With HSE06, we obtain for CaY2Au3 in P4/mmm a computed bandgap energy of 0.00 eV.
With SevenNet-0+D3(BJ) (machine-learned potential), we obtain for As2OSeS in C2/m a formation energy per atom of -0.43 eV per atom.
Calculations on the (101) facet of B11 TiAg in P4/nmm (8.1 Å thick layer) with r2SCAN+SOC yield a workfunction of 4.14 eV.
With SOGGA, we obtain for aluminum replacing silicon (site 2 of 4) in Ge3Si2 in Imm2 (1 of 20 replaced) (remark: doubtful: it includes the strain energy of another functional's geometry) a substitution energy E_sub of 0.61 eV.
Calculations on the (110) facet of full-Heusler TiCo2Ge (6.1 Å thick layer) with PBEsol yield a density of states N(E) averaged over approximately EF ± 0.2 eV of 0.699 states/eV per atom, a spin polarization near the Fermi level of -2.86 % and a maximum local spin moment of 0.298 μB.
With HSE06, we obtain for the (100) surface of MgSnFeF6 in C2 (5.3 Å film) a mean nearest-neighbour distance of 1.975 angstrom, a distance between the top and bottom atomic planes of the slab of 4.659 angstrom and a minimum interatomic distance of 1.916 angstrom.
Calculations on the (001) facet of Zr4Ag in I4/mmm (10.6 Å thick layer) with MS-PBEl yield a workfunction of 3.85 eV.
With HSE03, we obtain for a (010) film of TiVO4 (~8 Å thick ({100} of the parent tetragonal lattice), outermost O replaced by S) a maximum local spin moment of 0.840 μB.
Calculations on Ag2GeS2Te in Imm2 with r2SCAN yield a direction-averaged hole mass mh (harmonic mean) of 0.190 m_0.
With r2SCAN+rVV10, we obtain for the (110) facet of cubic Cs2AgFeCl6 (10.7 Å thick layer) (remark: not the ground state) a net magnetization of 0.50 μB/atom.
Calculations on the (100) surface of Mg2In5Bi in Pbam (13.6 Å film) with HSE06 yield a density of states N(E) averaged over approximately EF ± 0.2 eV of 0.380 states/eV per atom.
Calculations on Pt3Sn4 in C2/m with r2SCAN+SOC (remark: doubtful: it includes the strain energy of another functional's geometry) yield a formation energy per atom of -0.44 eV per atom.
Calculations on MnNi2Al3 in P4/mmm with MACE-MPA-0 (machine-learned potential) yield a formation energy per atom of -0.53 eV per atom.
With r2SCAN, we obtain for the (010) facet of Y2PdCuAl4 in Amm2 (6.4 Å thick layer) a surface energy per unit area of 1.61 J/m².
With HSE06, we obtain for nitrogen replacing carbon (site 6 of 6) in Si2C3 in Cm (1 of 30 replaced) a computed maximum gap around the Fermi energy of 1.240 eV, a computed energy separation between the highest filled and lowest empty states of 1.240 eV, a total magnetic moment per cell of 1 μB and a maximum local spin moment of 0.352 μB.
Calculations on C14 HfFe2 in P6_3/mmc with PBEsol+DMFT yield a largest local d moment surviving at long times in the paramagnet of 0.736 μB and a largest instantaneous d-shell moment m_inst of 1.932 μB.
Calculations on neutral antisite phosphorus on the gallium sublattice (site 4 of 4) in Ga4Al2N5P in Cm (supercell size: 36 atoms, reference: pure elements) with PBEsol yield an energy of formation of 3.28 eV.
With MACE-MPA-0 (machine-learned potential), we obtain for gallium replacing aluminum (5-fold site) in La2Ag2Al3 in C2/m (1 of 12 replaced) a substitution energy E_sub of -0.23 eV.
With r2SCAN+SOC, we obtain for hafnium replacing tantalum (10-fold site) in Ta2Ni3 in P4/nmm (1 of 16 replaced) (remark: doubtful: it includes the strain energy of another functional's geometry) a substitution energy E_sub of -0.38 eV.
With PBEsol+DMFT, we obtain for Mn4CrSe8 in R-3m a largest local d moment surviving at long times in the paramagnet of 4.310 μB and a largest instantaneous d-shell moment m_inst of 4.376 μB.
Calculations on a neutral selenium vacancy (site 3 of 3) in a sheet of Hf2Pt2S3Se5 (36-atom host supercell) with LDA (remark: doubtful) yield an ionisation energy of 5.70 eV.
With MACE-MPA-0 (machine-learned potential), we obtain for Nb4Mn4Ru4AlGa3 in P-43m a formation energy per atom of -0.34 eV per atom.
Calculations on the (10-10) facet of Mg3Sc3Pd2Au in P-62m (6.2 Å thick layer) with r2SCAN+SOC yield a workfunction of 3.42 eV.
With PBEsol, we obtain for Au3Cu2In in Cmmm a lowest optical phonon frequency at Γ (imaginary shown as negative) of 28.89 1/cm.